Simulation summary

Q: What does r2SCAN meta-GGA give for Cl substituting for Co at the coincidence interface of Si-terminated CoSi2(111) with Ta-terminated WC-type TaN(0001) (most stable site, one solute atom per 0.86 nm², matched at 7:12 surface cells, rotated by 10.9°, TaN strained by -2.2% and -2.2%) (remark: an idealized interface, with no sites tried inside the TaN)?
A: The distance from the Cl solute to the nearest Ta atom is 2.40 angstrom, the distance from the Cl solute to the nearest Si atom is 2.77 angstrom, the distance from the Cl solute to the nearest Co atom is 3.30 angstrom, the net atomic charge of the Cl solute (Bader) is -0.79 e, the Hirshfeld magnetic moment of the Cl solute is 0.00 μB and the Voronoi volume of the Cl solute is 17.5 Å³.

Q: What does r2SCAN meta-GGA give for Cl occupying Al sites at the coincidence-lattice interface of IrAl(110) against Ta-terminated TaN(0001) (WC structure) (most stable site, one solute atom per 1.14 nm², matched at 9:16 surface cells, rotated by 5.9°, TaN strained by -0.4% and -4.2%) (remark: an idealized interface, with no sites tried inside the TaN)?
A: The distance from the Cl solute to the nearest Ta atom is 2.32 angstrom, the distance from the Cl solute to the nearest Ir atom is 2.77 angstrom, the distance from the Cl solute to the nearest Al atom is 2.89 angstrom, the distance from the Cl solute to the nearest N atom is 3.10 angstrom and the Voronoi volume of the Cl solute is 16.0 Å³.